Computed values

At the DFT (PBEsol) level, AgHg2GaSeS3 (space group Cm) shows a vt (polycrystal) of 1.643 km/s and a Debye temperature from elastic constants of 191.2 K.
According to DFT (PBEsol), CdZn3S2Se2 (space group Cm) has a vt (polycrystal) of 2.301 km/s and a Debye temperature from elastic constants of 273.7 K.
At the PET-MAD-S 1.6 (machine-learned potential) level, Rb3Li3Zn2CdS6 (space group F222) shows a vt (polycrystal) of 2.257 km/s and a Debye temperature from elastic constants of 263.8 K.
At the MACE-MPA-0+D3(BJ) (machine-learned potential) level, Y4Cu4O4Se3S (space group I4mm) shows a vt (polycrystal) of 2.347 km/s and a Debye temperature from elastic constants of 311.4 K.
At the PET-OMat-S (machine-learned potential) level, Rh8CoNi intermetallic (space group P2/m) shows a vt (polycrystal) of 3.377 km/s and a Debye temperature from elastic constants of 468.5 K.
At the DFT (PBEsol) level, Li6P2Te3Se5 (space group P1) shows a vt (polycrystal) of 1.363 km/s and a Debye temperature from elastic constants of 157.1 K.
According to BEEF-vdW, Cs2KRbMg2Cd2Sb4 (space group Fmm2) has a vt (polycrystal) of 1.544 km/s and a Debye temperature from elastic constants of 153.1 K.
According to PET-OMAD-S (machine-learned potential), palladium platinum boride (Pd5PtB4) (space group C2) has a vt (polycrystal) of 2.608 km/s and a Debye temperature from elastic constants of 384.3 K.
At the SevenNet-l3i5 (machine-learned potential) level, Sc8BiSbTe6 (space group Immm) shows a vt (polycrystal) of 2.178 km/s and a Debye temperature from elastic constants of 245.9 K.
According to PET-OMat-S (machine-learned potential), Yb2PdPt5 intermetallic (space group I4/mmm) has a vt (polycrystal) of 1.994 km/s and a Debye temperature from elastic constants of 258.4 K.
At the DFT (PBEsol) level, lithium thallium zinc selenide (LiTlZnSe2) (space group C2/m) shows a vt (polycrystal) of 1.532 km/s and a Debye temperature from elastic constants of 178.2 K.
According to r2SCAN meta-GGA, Ba3Hf3AsP5 (space group Cm) has a vt (polycrystal) of 2.702 km/s and a Debye temperature from elastic constants of 305.4 K.
At the PET-OMat-S (machine-learned potential) level, Ga2Al2Te5Se (space group P1) shows a vt (polycrystal) of 1.657 km/s and a Debye temperature from elastic constants of 172.5 K.
According to MACE-MPA-0+D3(BJ) (machine-learned potential), Cd2Hg4Se3S3 (space group P1) has a vt (polycrystal) of 1.293 km/s and a Debye temperature from elastic constants of 144.1 K.
At the PET-OMAD-S (machine-learned potential) level, Mg2AlGa3S4Se4 (space group P1) shows a vt (polycrystal) of 2.319 km/s and a Debye temperature from elastic constants of 269.1 K.
According to SevenNet-l3i5 (machine-learned potential), Hf2Zr4PtAu3Ni2Al6 (space group Cm) has a vt (polycrystal) of 1.783 km/s and a Debye temperature from elastic constants of 229.9 K.
At the MACE-MPA-0 (machine-learned potential) level, Co5RhNi5 (space group P1) shows a vt (polycrystal) of 3.439 km/s and a Debye temperature from elastic constants of 507.9 K.
At the PET-OMat-S (machine-learned potential) level, ZnIn2SeS3 (space group Cm) shows a vt (polycrystal) of 2.139 km/s and a Debye temperature from elastic constants of 240.5 K.
According to SevenNet-l3i5 (machine-learned potential), Hf2ZrCo intermetallic (space group Cmc2_1) has a vt (polycrystal) of 1.493 km/s and a Debye temperature from elastic constants of 187.1 K.
At the r2SCAN meta-GGA level, La6Ag3Au intermetallic (space group Amm2) shows a vt (polycrystal) of 1.544 km/s and a Debye temperature from elastic constants of 166.3 K.
According to PET-OMat-S (machine-learned potential), CoRu5Ni6Cu3 intermetallic (space group P31m) has a vt (polycrystal) of 3.100 km/s and a Debye temperature from elastic constants of 448.7 K.
At the DFT (PBEsol) level, Nb4Co3Ni3Al2 intermetallic (space group Pm) shows a vt (polycrystal) of 3.492 km/s and a Debye temperature from elastic constants of 494.1 K.
At the PET-OMat-S (machine-learned potential) level, MnCoPtNi6 (space group Cm) shows a vt (polycrystal) of 2.845 km/s and a Debye temperature from elastic constants of 415.8 K.
At the MACE-MPA-0 (machine-learned potential) level, Fe2Rh8Zn2SnPb3 (space group I4/mmm) shows a vt (polycrystal) of 1.758 km/s and a Debye temperature from elastic constants of 235.2 K.